* Ga3Al2P5 (C2): HSE06 ΔH_f -0.60 eV per atom